Within HSE06, Rh2ZnGe (space group Fm-3m) (remark: doubtful: it includes the strain energy of another functional's geometry) is found to have a ΔHf of -0.71 eV atom⁻¹. NiCuSb2 (space group P-3m1, no. 164) (+2% biaxial strain in the (11-20) plane) was studied in r2SCAN (remark: without LO-TO splitting), where its highest optical phonon frequency at Γ equals 205 cm^-1.